{"compound": "rock-salt LuS", "space_group": "Fm-3m", "system": "+1.5% biaxial strain in the (001) plane, other dimensions held", "method": "GGA-PBEsol", "ab-plane ρ × λ [10⁻¹⁶ Ω m²]": 9.586, "ρ × λ parallel to the c axis [10⁻¹⁶ Ω m²]": 9.109, "strain energy [meV/atom]": 7.843, "mean in-plane stress σ∥ (positive = tensile) [GPa]": 4.200}
{"compound": "rocksalt LaS", "space_group": "No. 225", "system": "-2.4% biaxial strain in the (001) plane", "method": "GGA-PBE", "ab-plane ρ × λ [10⁻¹⁶ Ω m²]": 10.71, "ρ × λ parallel to the c axis [10⁻¹⁶ Ω m²]": 11.86, "strain energy [meV/atom]": 21.93, "mean in-plane stress σ∥ (positive = tensile) [GPa]": -6.011}
{"compound": "HfTaCN", "space_group": "No. 123", "method": "r2SCAN meta-GGA", "ab-plane ρ × λ [10⁻¹⁶ Ω m²]": 7.530, "ρ × λ parallel to the c axis [10⁻¹⁶ Ω m²]": 7.102}
{"compound": "tetragonal LaC2", "space_group": "I4/mmm", "method": "GGA-PBEsol", "ab-plane ρ × λ [10⁻¹⁶ Ω m²]": 14.13, "ρ × λ parallel to the c axis [10⁻¹⁶ Ω m²]": 9.428}
{"compound": "Lu", "space_group": "P63/mmc", "method": "r2SCAN meta-GGA", "ab-plane ρ × λ [10⁻¹⁶ Ω m²]": 15.40, "ρ × λ parallel to the c axis [10⁻¹⁶ Ω m²]": 6.069, "VRH Poisson's ratio": 0.235, "longitudinal wave velocity of the polycrystalline aggregate [km/s]": 2.942, "vt (polycrystal) [km/s]": 1.731, "Debye temperature from elastic constants [K]": 186.0, "observed": "Poisson's ratio = 0.261 (hcp), longitudinal speed of sound = 2.765 km/s (293 K), transverse speed of sound = 1.574 km/s (293 K), Debye temperature = 166 K (298 K)"}
{"compound": "Au", "space_group": "Fm-3m", "system": "+1% biaxial strain in the (001) plane", "method": "r2SCAN meta-GGA", "ab-plane ρ × λ [10⁻¹⁶ Ω m²]": 8.537, "ρ × λ parallel to the c axis [10⁻¹⁶ Ω m²]": 8.647, "mean in-plane stress σ∥ (positive = tensile) [GPa]": 0.033}
{"compound": "B2 CoAl", "system": "+0.75% biaxial strain in the (111) plane", "method": "r2SCAN meta-GGA", "ab-plane ρ × λ [10⁻¹⁶ Ω m²]": 19.38, "ρ × λ parallel to the c axis [10⁻¹⁶ Ω m²]": 19.44, "strain energy [meV/atom]": 1.807, "mean in-plane stress σ∥ (positive = tensile) [GPa]": 3.396}
{"compound": "AgCuRu", "space_group": "No. 156", "system": "on the lattice of AgCuAl", "method": "r2SCAN meta-GGA", "ab-plane ρ × λ [10⁻¹⁶ Ω m²]": 6.188, "ρ × λ parallel to the c axis [10⁻¹⁶ Ω m²]": 10.94}
{"compound": "TaNbC", "space_group": "No. 164", "system": "2 + 2 superlattice", "method": "GGA-PBEsol", "ab-plane ρ × λ [10⁻¹⁶ Ω m²]": 27.42, "ρ × λ parallel to the c axis [10⁻¹⁶ Ω m²]": 26.67, "VRH Poisson's ratio": 0.302, "longitudinal wave velocity of the polycrystalline aggregate [km/s]": 5.939, "vt (polycrystal) [km/s]": 3.164, "Debye temperature from elastic constants [K]": 439.7}
{"compound": "NiAs-type ScTe", "system": "-1.2% uniaxial strain along [0001]", "method": "GGA-PBEsol", "ab-plane ρ × λ [10⁻¹⁶ Ω m²]": 23.26, "ρ × λ parallel to the c axis [10⁻¹⁶ Ω m²]": 12.34, "strain energy [meV/atom]": 0.627, "stress along the uniaxial loading direction (positive for tension) [GPa]": -0.634}
{"compound": "TiMoN2", "space_group": "No. 187", "method": "r2SCAN meta-GGA", "ab-plane ρ × λ [10⁻¹⁶ Ω m²]": 10.14, "ρ × λ parallel to the c axis [10⁻¹⁶ Ω m²]": 14.62}
{"compound": "HfWTiC3", "space_group": "No. 156", "method": "GGA-PBEsol", "ab-plane ρ × λ [10⁻¹⁶ Ω m²]": 14.11, "ρ × λ parallel to the c axis [10⁻¹⁶ Ω m²]": 15.68, "VRH Poisson's ratio": 0.215, "longitudinal wave velocity of the polycrystalline aggregate [km/s]": 7.092, "vt (polycrystal) [km/s]": 4.275, "Debye temperature from elastic constants [K]": 638.4}
{"compound": "NiAs-type SnCu", "system": "+2.4% biaxial strain in the (0001) plane", "method": "r2SCAN meta-GGA", "ab-plane ρ × λ [10⁻¹⁶ Ω m²]": 8.781, "ρ × λ parallel to the c axis [10⁻¹⁶ Ω m²]": 10.20, "strain energy [meV/atom]": 12.19, "mean in-plane stress σ∥ (positive = tensile) [GPa]": 4.295}
{"compound": "Zr2Ag", "space_group": "No. 139", "system": "+1.5% biaxial strain in the (001) plane", "method": "r2SCAN meta-GGA", "ab-plane ρ × λ [10⁻¹⁶ Ω m²]": 19.69, "ρ × λ parallel to the c axis [10⁻¹⁶ Ω m²]": 19.98, "strain energy [meV/atom]": 2.778, "mean in-plane stress σ∥ (positive = tensile) [GPa]": 1.421}
{"compound": "bcc Li", "system": "-4.5% biaxial strain in the (001) plane", "method": "r2SCAN meta-GGA", "ab-plane ρ × λ [10⁻¹⁶ Ω m²]": 9.655, "ρ × λ parallel to the c axis [10⁻¹⁶ Ω m²]": 9.712, "strain energy [meV/atom]": 0.625, "mean in-plane stress σ∥ (positive = tensile) [GPa]": 0.095}
{"compound": "WRuN", "space_group": "R3m", "method": "r2SCAN meta-GGA", "ab-plane ρ × λ [10⁻¹⁶ Ω m²]": 10.55, "ρ × λ parallel to the c axis [10⁻¹⁶ Ω m²]": 20.09}
{"compound": "Pt", "system": "+3% biaxial strain in the (001) plane", "method": "DFT-LDA", "ab-plane ρ × λ [10⁻¹⁶ Ω m²]": 3.611, "ρ × λ parallel to the c axis [10⁻¹⁶ Ω m²]": 3.484}
{"compound": "WMo2", "space_group": "No. 139", "method": "r2SCAN meta-GGA", "ab-plane ρ × λ [10⁻¹⁶ Ω m²]": 7.344, "ρ × λ parallel to the c axis [10⁻¹⁶ Ω m²]": 6.702}
{"compound": "hexagonal WC", "system": "-1.2% uniaxial strain along [0001]", "method": "GGA-PBE", "ab-plane ρ × λ [10⁻¹⁶ Ω m²]": 21.76, "ρ × λ parallel to the c axis [10⁻¹⁶ Ω m²]": 30.17, "strain energy [meV/atom]": 4.303, "stress along the uniaxial loading direction (positive for tension) [GPa]": -10.87}
{"compound": "NiAs-type IrSn", "space_group": "P63/mmc", "system": "+1.6% biaxial strain in the (0001) plane", "method": "r2SCAN meta-GGA", "ab-plane ρ × λ [10⁻¹⁶ Ω m²]": 10.03, "ρ × λ parallel to the c axis [10⁻¹⁶ Ω m²]": 14.29, "strain energy [meV/atom]": 7.470, "mean in-plane stress σ∥ (positive = tensile) [GPa]": 3.838}
{"compound": "hcp Y", "system": "+0.5% biaxial strain in the (0001) plane", "method": "GGA-PBEsol", "ab-plane ρ × λ [10⁻¹⁶ Ω m²]": 14.48, "ρ × λ parallel to the c axis [10⁻¹⁶ Ω m²]": 6.282, "strain energy [meV/atom]": 0.404, "mean in-plane stress σ∥ (positive = tensile) [GPa]": 0.420}
{"compound": "CsCl-type RuAl", "system": "-1% biaxial strain in the (001) plane", "method": "r2SCAN meta-GGA", "ab-plane ρ × λ [10⁻¹⁶ Ω m²]": 5.481, "ρ × λ parallel to the c axis [10⁻¹⁶ Ω m²]": 5.595, "strain energy [meV/atom]": 3.088, "mean in-plane stress σ∥ (positive = tensile) [GPa]": -3.775}
{"compound": "MoP", "space_group": "No. 187", "method": "LDA (VWN)", "ab-plane ρ × λ [10⁻¹⁶ Ω m²]": 12.47, "ρ × λ parallel to the c axis [10⁻¹⁶ Ω m²]": 8.976}
{"compound": "gamma-ZrH", "space_group": "No. 131", "method": "GGA-PBEsol", "ab-plane ρ × λ [10⁻¹⁶ Ω m²]": 16.34, "ρ × λ parallel to the c axis [10⁻¹⁶ Ω m²]": 8.174}